[PBEsol ΔSCF on r2SCAN+rVV10 geometries] bare monoclinic HfO2(001), surface Hf atom (bonded to 5 O, and to Cl of the adsorbate; 0.9 Å below the adsorbate-free surface's top heavy atom; one of 2 alike) beside intact adsorbed SiCl4, coverage 0.95 per nm² (remark: its lab check passed, but had no case like this; the surface is metastable, as it has a lower form; its calibration, in a metal, may not carry over; at best metastable, as a reacted form is lower; less sure for a transition metal in a compound): E_B(Hf 4f7/2) (adsorbate-free surface E_vac = 0, calibrated to one experimental line) = 21.88 eV